Computed values

trigonal CuAu2Pt3 in P-3m1 (under uniaxial strain of -1.5% in the [1-100] direction, other dimensions fixed) was studied in PBEsol, where its wavenumber of the lowest-lying optical phonon at the Brillouin zone centre (negative if imaginary) equals 30.12 1/cm.

Within PBEsol, orthorhombic AgSbTe2 in Pnma is found to have a wavenumber of the lowest-lying optical phonon at the Brillouin zone centre (negative if imaginary) of 10.75 1/cm.

cubic SnCu4Ni in F-43m (at the lattice parameters of AuCu4Sn) was studied in PET-OMat-S (machine-learned potential), where its wavenumber of the lowest-lying optical phonon at the Brillouin zone centre (negative if imaginary) equals -25.03 1/cm.

Within r2SCAN, tetragonal Sn2CdPbSb4 in I-4 (under biaxial strain of +1.6% in the (001) plane) is found to have a wavenumber of the lowest-lying optical phonon at the Brillouin zone centre (negative if imaginary) of 24.10 1/cm.

Within r2SCAN, rhombohedral Ti3La4O12 in R-3 (under biaxial strain of -1.2% in the (11-20) plane) is found to have a wavenumber of the lowest-lying optical phonon at the Brillouin zone centre (negative if imaginary) of 90.03 1/cm, a direction-averaged optical dielectric constant of 5.523 and a static refractive index n(0) averaged over directions of 2.350.

monoclinic SnHgCu2STe3 in Cm was studied in PET-OMat-S (machine-learned potential), where its wavenumber of the lowest-lying optical phonon at the Brillouin zone centre (negative if imaginary) equals 33.90 1/cm.

monoclinic Ca4PCl5 in C2/m was studied in HSE06, where its wavenumber of the lowest-lying optical phonon at the Brillouin zone centre (negative if imaginary) equals 60.92 1/cm.

Within HSEsol, cubic CuBC4N4 in P-43m (under uniaxial strain of -4.5% in the [001] direction, other dimensions fixed) is found to have a wavenumber of the lowest-lying optical phonon at the Brillouin zone centre (negative if imaginary) of 47.19 1/cm.

orthorhombic LaBrI2 in Cmcm (under biaxial strain of +1.5% in the (010) plane) was studied in r²SCAN+D3(BJ), where its wavenumber of the lowest-lying optical phonon at the Brillouin zone centre (negative if imaginary) equals 46.83 1/cm.

rhombohedral IrNaF6 in R-3 (-1.5% strain applied along the [1-100] axis) was studied in PBEsol, where its wavenumber of the lowest-lying optical phonon at the Brillouin zone centre (negative if imaginary) equals 53.00 1/cm.

Within rVV10, trigonal Zr2Hf3S6Se4 in P3m1 is found to have a wavenumber of the lowest-lying optical phonon at the Brillouin zone centre (negative if imaginary) of 13.05 1/cm.

Within r2SCAN, ZnGeO3 in Amm2 (+2.4% uniaxial strain along [010], other dimensions held) is found to have a wavenumber of the lowest-lying optical phonon at the Brillouin zone centre (negative if imaginary) of 92.56 1/cm, a direction-averaged optical dielectric constant of 3.125 and a static refractive index n(0) averaged over directions of 1.768.

Within LDA, tetragonal Zn2TiSi in P4/mmm (under biaxial strain of -1% in the (001) plane) is found to have a wavenumber of the lowest-lying optical phonon at the Brillouin zone centre (negative if imaginary) of 160.0 1/cm.

Within PET-OMAD-S (machine-learned potential), GaAl3AsSb3 in Amm2 is found to have a wavenumber of the lowest-lying optical phonon at the Brillouin zone centre (negative if imaginary) of 48.56 1/cm.

tetragonal KHCl2 in I4/mcm was studied in PET-MAD-S 1.6 (machine-learned potential), where its wavenumber of the lowest-lying optical phonon at the Brillouin zone centre (negative if imaginary) equals 74.18 1/cm.

Within PBEsol, orthorhombic MoHf2 in Cmcm is found to have a wavenumber of the lowest-lying optical phonon at the Brillouin zone centre (negative if imaginary) of 71.13 1/cm.

Within PET-MAD-S 1.6 (machine-learned potential), trigonal GaIn2AgF6 in P-3m1 is found to have a wavenumber of the lowest-lying optical phonon at the Brillouin zone centre (negative if imaginary) of 26.63 1/cm.

rhombohedral GaIr3YGd in R3m was studied in PET-OMat-S (machine-learned potential), where its wavenumber of the lowest-lying optical phonon at the Brillouin zone centre (negative if imaginary) equals 54.47 1/cm.

LaCuSe2 in Pmma (on the lattice of LaCuS2) was studied in r2SCAN, where its wavenumber of the lowest-lying optical phonon at the Brillouin zone centre (negative if imaginary) equals 12.60 1/cm.

Within PBEsol, orthorhombic Cd2SeTe in Pmm2 is found to have a wavenumber of the lowest-lying optical phonon at the Brillouin zone centre (negative if imaginary) of 26.27 1/cm, a lattice thermal conductivity (κ_xx + κ_yy + κ_zz)/3 at room temperature of 3.607 W m⁻¹ K⁻¹ and an orientation-averaged phonon thermal conductivity at room temperature for isotopically pure material of 3.649 W m⁻¹ K⁻¹.

antifluorite K2Te (+3% strain applied along the [001] axis) was studied in r2SCAN, where its wavenumber of the lowest-lying optical phonon at the Brillouin zone centre (negative if imaginary) equals 103.1 1/cm.

orthorhombic ZnHg3S2Se2 in Cmm2 was studied in LDA, where its wavenumber of the lowest-lying optical phonon at the Brillouin zone centre (negative if imaginary) equals 19.86 1/cm.

VS2 in R3m (-2.4% uniaxial strain along [1-100]) was studied in r²SCAN+D3(BJ), where its wavenumber of the lowest-lying optical phonon at the Brillouin zone centre (negative if imaginary) equals 218.4 1/cm.

Within CHGNet 0.3.0 (machine-learned potential), PtAu2 in C2/m (-1.2% uniaxial strain along [100]) is found to have a wavenumber of the lowest-lying optical phonon at the Brillouin zone centre (negative if imaginary) of 29.59 1/cm.

tetragonal Ag2LiSbS4 in I-4 (-0.5% strain applied along the [110] axis) was studied in HSE06, where its wavenumber of the lowest-lying optical phonon at the Brillouin zone centre (negative if imaginary) equals 34.73 1/cm.

Within PBEsol, Cd3IrAu2 in P4/mmm (remark: doubtful: it relaxed to a cell whose proportions differ from the given one's by over 8%) is found to have a wavenumber of the lowest-lying optical phonon at the Brillouin zone centre (negative if imaginary) of 47.56 1/cm.

Within PBEsol, orthorhombic GaNi2Sc2 in Immm (at the lattice parameters of Sc2Ni2Si) is found to have a wavenumber of the lowest-lying optical phonon at the Brillouin zone centre (negative if imaginary) of 105.7 1/cm.

cubic GaCu4Sc in F-43m was studied in HSE06, where its wavenumber of the lowest-lying optical phonon at the Brillouin zone centre (negative if imaginary) equals 82.81 1/cm.

rhombohedral NiCoIn2Sb2 in R3m (under biaxial strain of +1% in the (10-10) plane) was studied in PBEsol, where its wavenumber of the lowest-lying optical phonon at the Brillouin zone centre (negative if imaginary) equals 74.88 1/cm.

cubic AuSr2As in Fm-3m (at the lattice parameters of Ba2AuAs) was studied in r2SCAN, where its wavenumber of the lowest-lying optical phonon at the Brillouin zone centre (negative if imaginary) equals 42.11 1/cm.

Within MACE-MPA-0+D3(BJ) (machine-learned potential), rhombohedral Y2Mg3O6 in R3m is found to have a wavenumber of the lowest-lying optical phonon at the Brillouin zone centre (negative if imaginary) of 63.23 1/cm.

Within PBEsol, orthorhombic ZnMg3O4 in Pmm2 (under 8 GPa) is found to have a wavenumber of the lowest-lying optical phonon at the Brillouin zone centre (negative if imaginary) of 77.15 1/cm, a lattice thermal conductivity (κ_xx + κ_yy + κ_zz)/3 at room temperature of 34.16 W m⁻¹ K⁻¹ and an orientation-averaged phonon thermal conductivity at room temperature for isotopically pure material of 35.67 W m⁻¹ K⁻¹.